compound & space group & case & theory & remark & result \\
\hline
diamond cubic silicon & Fd-3m & H interstitial paired with substitutional Se, charge 0, spin 1/2, about C3v symmetry, nucleus: Si with 4 Si at 2.36 Å, 5.86 Å from the atom with the most spin, mean of 6 alike & DFT-HSE06 & the cell is far too small for this state & net spin within the atom's Voronoi cell 0.009 electrons; s-orbital spin population in the atom's PAW sphere 0.002 electrons; atomic p spin population ρp (PAW sphere) 0.001 electrons \\
orthorhombic HfO2 (hafnia) & Pca21 & substitutional Y impurity at the Hf site paired with a substitutional Al impurity at the Hf site, charge -1, spin 1/2, about C1 symmetry, nucleus: Y with 7 O at 2.13 to 2.56 Å, part of the defect, 2.56 Å from the atom with the most spin & PBEsol on HSE06 geometries & this charge is never the stable one; the electron may be partly the host's own & net spin within the atom's Voronoi cell 0.002 electrons \\
cubic gallium phosphide & - & vacant P site paired with a substitutional Si impurity at the Ga site, charge -1, spin 1/2, about C1 symmetry, nucleus: Ga with 4 P at 2.35 to 2.37 Å, 4.0 Å from the atom with the most spin & DFT-HSE06 & a lower, rearranged state exists & net spin within the atom's Voronoi cell 0.024 electrons; s-orbital spin population in the atom's PAW sphere 0.007 electrons; atomic p spin population ρp (PAW sphere) 0.012 electrons; integrated d spin density inside the atomic PAW sphere 0.004 electrons \\
zinc-blende indium phosphide & F-43m & substitutional Fe impurity at the In site, charge -1, spin 2, about D2d symmetry, nucleus: P with 1 Fe at 2.43 Å and 3 In at 2.54 to 2.55 Å, 2.43 Å from the atom with the most spin, mean of 4 alike & DD-PBE0 on HSE06 geometries & - & net spin within the atom's Voronoi cell 0.048 electrons \\
ordered Hf0.5Zr0.5O2 & Pc & substitutional Y impurity at the Hf site paired with a substitutional Ti impurity at the Hf site, polar orthorhombic phase, Hf and Zr in alternate (001) planes, charge 0, spin 1/2, about C1 symmetry, nucleus: Hf with 7 O at 2.09 to 2.21 Å, 2.13 Å from the atom with the most spin & r²SCAN on HSE06 geometries & a lower, rearranged state exists & net spin within the atom's Voronoi cell -0.009 electrons \\
diamond-cubic Ge & Fd-3m & Bi on Ge's site next to a vacancy of Ge, at the measured lattice, charge 0, spin 1/2, about Cs symmetry, nucleus: Ge with 4 Ge at 2.45 to 2.48 Å, 4.2 Å from the atom with the most spin, mean of 2 alike & DD-PBE0 on HSE06 geometries & probably depends on the cell's size; sensitive to the k-mesh & net spin within the atom's Voronoi cell 0.019 electrons \\
4H-silicon carbide & P63mc & substitutional Sc impurity at the Si site paired with a substitutional Be impurity at the Si site, 4H polytype, charge -2, spin 1/2, on the hexagonal site of Si and the quasi-cubic site of Si, about Cs symmetry, nucleus: C with 4 Si at 1.86 to 1.91 Å, 2.81 Å from the atom with the most spin, mean of 2 alike & r²SCAN on HSE06 geometries & - & net spin within the atom's Voronoi cell 0.044 electrons \\
beta-silicon nitride & P63/m & substitutional Ti impurity at the Si site paired with a substitutional C impurity at the Si site, charge +1, spin 1/2, about C1 symmetry, nucleus: Ti with 4 N at 1.85 to 1.97 Å, part of the defect, 3.33 Å from the atom with the most spin & r²SCAN on HSE06 geometries & - & net spin within the atom's Voronoi cell -0.002 electrons \\
m-zirconium dioxide & - & vacant O site paired with a substitutional Nb impurity at the Zr site, charge 0, spin 1/2, on the O site with 4 Zr at a mean 2.21 Å, about C1 symmetry, nucleus: Zr with 6 O at 2.03 to 2.31 Å, 3.35 Å from the atom with the most spin & DD-PBE0 on HSE06 geometries & - & net spin within the atom's Voronoi cell 0.000 electrons \\
hafnon (hafnium silicate) & - & substitutional Ti impurity at the Hf site paired with a substitutional Al impurity at the Si site, charge 0, spin 1/2, about Cs symmetry, nucleus: Ti with 8 O at 1.93 to 2.31 Å, part of the defect, 2.12 Å from the atom with the most spin & DFT-HSE06 & - & net spin within the atom's Voronoi cell -0.024 electrons; s-orbital spin population in the atom's PAW sphere -0.001 electrons; atomic p spin population ρp (PAW sphere) -0.002 electrons; integrated d spin density inside the atomic PAW sphere -0.023 electrons \\
cubic diamond (carbon) & - & substitutional Zr, charge -1, spin 1/2, about D2d symmetry, nucleus: C with 3 C at 1.48 to 1.49 Å and 1 Zr at 1.93 Å, 1.93 Å from the atom with the most spin, mean of 4 alike & r²SCAN on HSE06 geometries & - & net spin within the atom's Voronoi cell 0.024 electrons \\
zinc-blende GaAs & F-43m & Ga on As's site next to a vacancy of As, charge +2, spin 1/2, about Cs symmetry, nucleus: As with 4 Ga at 2.43 to 2.46 Å, 4.02 Å from the atom with the most spin, mean of 2 alike & DD-PBE0 on HSE06 geometries & probably depends on the cell's size & net spin within the atom's Voronoi cell 0.022 electrons \\
tetragonal SrTiO3 & I4/mcm & Ni on Ti's site, charge -1, spin 1/2, about C1 symmetry, nucleus: Ni with 6 O at 1.90 to 2.06 Å, part of the defect and with the most spin & DD-PBE0 on HSE06 geometries & some of the distortion may be the host's own & net spin within the atom's Voronoi cell 0.890 electrons \\
tetragonal ZrSiO4 (zirconium silicate) & I41/amd & substitutional Al impurity at the Si site, charge 0, spin 1/2, about Cs symmetry, nucleus: Zr with 8 O at 2.07 to 2.30 Å, 2.22 Å from the atom with the most spin & DFT-HSE06 & a lower, rearranged state exists & net spin within the atom's Voronoi cell -0.010 electrons; s-orbital spin population in the atom's PAW sphere -0.002 electrons; atomic p spin population ρp (PAW sphere) -0.001 electrons; integrated d spin density inside the atomic PAW sphere -0.008 electrons \\